r²SCAN predicts that FeTaO4 (iron(III) tantalate) in Cmm2, orthorhombic (remark: not the ground state) has a calculated E_gap of 1.05 eV.

GGA-PBEsol predicts that ordered InAl0.5Ga0.5O3 in Cm, monoclinic ((001)-plane biaxial strain: -0.75%) has a distance from oxygen to the furthest atom in its first coordination sphere of 1.867 Å and a strain perpendicular to the (001) plane of 0.518 %.

GGA-PBEsol predicts that W3Nb2C2N3 in P-6m2, hexagonal ((0001)-plane biaxial strain: -1%) has a D(E) averaged from about 0.2 eV below to about 0.2 eV above EF of 0.270 states/eV per atom.

PET-OMat-S (machine-learned potential) predicts that ordered Zn0.5Cd0.5Se0.5Te0.5 in Pmm2, orthorhombic (+2% strain along [010], no Poisson relaxation) has an E_strained − E_unstrained of 2.659 meV per atom and an axial stress under uniaxial loading (tensile positive) of 1.407 GPa.

HSE06@PBE predicts that β-Hg3K2Ge2S8 has a calculated smallest direct gap of 2.981 eV.

r²SCAN predicts that FeB-type zirconium monosilicide ((001)-plane biaxial strain: +3%) has a D(E) averaged from about 0.2 eV below to about 0.2 eV above EF of 0.246 states/eV per atom, an E_strained − E_unstrained of 28.84 meV per atom and a mean in-plane stress (negative in compression) of 8.207 GPa.

GW (G₀W₀@PBE) predicts that Al3Ga2InN6 in Cm, monoclinic has a calculated E_gap of 3.64 eV.

PET-OMat-S (machine-learned potential) gives Ga4Cr in C2/m, monoclinic ((001)-plane biaxial strain: -1%) (remark: doubtful: it relaxed to a cell whose proportions differ from the given one's by over 8%) an E_strained − E_unstrained of 1.519 meV per atom and a mean in-plane stress (negative in compression) of -1.628 GPa.